Calculated properties

| crystal | system | functional | remark | result |
|---|---|---|---|---|
| SiOCH, modeled as methylated amorphous SiO$_2$ with 2.8 Si-CH$_3$ and 1.4 OH per nm² | reaction OctSH → C8H17S* + H* (by S-H scission, opening one of the surface's Si-O bonds; OctSH = 1-octanethiol), slab cell with a surface area of 2.90 nm² | ωB97M-V//r2SCAN+rVV10 | r2SCAN+rVV10 missed its lab check on barriers; one patch of a glass that a learned potential made; the slab may have a lower form | ΔE‡ (from the adsorbed state) 1.60 eV; E$_{TS}$ relative to the separated reactants 0.68 eV |
| otherwise chlorine-covered silicon (001)-(2×1) surface | reaction SiH2Cl2(g) → SiHCl2* + H* (dissociative adsorption) at the two atoms of one dimer (bare Si and bare Si), lateral cell area of 2.36 nm² | HSE06-D3(BJ)//r2SCAN+rVV10 | r2SCAN+rVV10 missed its lab check on barriers | transition-state energy relative to the adsorbed state 0.38 eV; E$_{TS}$ relative to separated reactants -0.44 eV; reverse barrier 2.01 eV; E$_a$,overall (largest energy increase from any state to a later one) 0.38 eV |
| otherwise H-covered Si(001)-2×1 | reaction H* + Cl* → HCl(g) (recombinative desorption) at neighbouring atoms of two dimers in one row (Si-H and Ge-Cl), 2.36 nm² cell | RPBE//r2SCAN+rVV10 | r2SCAN+rVV10 missed its lab check on barriers; a lower path may exist; the saddle may be that of another motion | forward reaction barrier, E$_a$,fwd 2.37 eV; activation energy of the reverse reaction starting from the adsorbed products 0.00 eV; effective energy barrier including the desorption step (largest climb from any state to any later state) 2.37 eV |